cubic gallium monoarsenide, Ag at the Ga position, charge -1, spin 1/2, about C1 symmetry, nucleus: As with 4 Ga at 2.45 to 2.47 Å, 3.95 Å from the atom with the most spin by HSE06 hybrid DFT (remark: sensitive to the k-mesh; the isotropic part lacks core polarization; in a test radical the isotropic part was over 25% off the all-electron value) => isotropic hyperfine coupling to arsenic-75 20.9 MHz, ⁷⁵As anisotropic hyperfine constant b (A∥ = a + 2b) 15.5 MHz